{"formula": "Al2LuLaO6", "sg": "P4/mmm", "xc": "r2SCAN meta-GGA", "lattice constant a [Å]": 3.722, "lattice constant c [Å]": 7.441, "density [g/cm³]": 7.470, "mean distance to the nearest neighbour [Å]": 2.001, "shortest distance from Lu to its first shell of neighbours [Å]": 2.584, "longest distance from Lu to its first shell of neighbours [Å]": 2.632}